First-principles data

CaZrO2 [P63/mmc] was studied in r²SCAN, quasi-harmonic to first order, where its average linear CTE at 300 K (r2SCAN) equals 8.6 ppm/°C, its average linear thermal expansion coefficient from 300 to 1000 K calculated with r2SCAN equals 9.9 ppm/°C, its thermodynamic Gruneisen parameter γ_th at T = 300 K from the r2SCAN meta-GGA equals 1.61 and its r2SCAN thermal pressure coefficient at 300 K equals 4.29 MPa/K.

K2HgSnTe4 [I-4] was studied in r²SCAN, where its E_f equals -0.66 eV/atom.

AuS3O9F3 [P21/c] was studied in G₀W₀@r²SCAN, before the exciton, where its calculated G₀W₀ quasiparticle gap (excitonic effects neglected) equals 4.86 eV.

Na6Zn5Mo11N22 [P3m1] was studied in r²SCAN+rVV10 (remark: the magnetic order is undecided), where its maximum atomic magnetic moment μ_max equals 0.20 Bohr magnetons, its magnetization equals 0.00 T and its magnitude of the spin polarization at the Fermi level equals 0.00 %.

Bi3Sb [R3m] was studied in rev-vdW-DF2, where its cell volume per atom equals 34.8 Å^3/atom.

BaPbTi2O6 [R3m] was studied in r²SCANh, where its calculated direct band gap equals 3.83 eV, its calculated band gap with SOC equals 3.55 eV, its theoretical density equals 7.02 g cm⁻³ and its E_hull (compound itself excluded from the hull) equals 9 meV atom⁻¹.

Within derived from displacements and Berry phases for the dielectric response (r²SCAN+U), LaFeF6 [R-3] is found to have a lowest polar transverse optical phonon frequency ω_TO of 97 cm-1.

Within GW (G₀W₀@r²SCAN), NaGa2(N3)N2 [Cmc21] (start: r²SCAN) is found to have a calculated band gap E_g of 3.81 eV.